DFT results

[Boltzmann equation in r²SCAN] iridarsenite (IrAs₂) (P2₁/c, No. 14): fractional contribution of intermode tunnelling to κ_ph at T = 300 K from the phonon Boltzmann equation in r2SCAN = 0.21 %, ratio of largest to smallest principal lattice thermal conductivity at 300 K from the phonon Boltzmann equation at the r²SCAN level = 1.14, r2SCAN BTE phonon thermal conductivity κ_ph in the direction of poorest heat conduction at 300 K = 27.47 W/(m K), mean relative phonon linewidth at 300 K (r2SCAN) = 0.2 %, Tr(κ_L)/3 (r2SCAN, T = 300 K) = 29.83 W/(m K)
[r²SCAN+rVV10, from the Fermi surface] Y₅Bi₄Te (I4/m, No. 87): average Drude plasma frequency = 3.11 eV
[r²SCAN+rVV10] Y₄Te₇ (P4̄2m, No. 111): net magnetization = 0.00 μB/atom
[Meep, on r²SCAN with the gap of HSE06] KNaTeO₃ (P3̄, No. 147): metalens zone efficiency at 532 nm = 14.9 %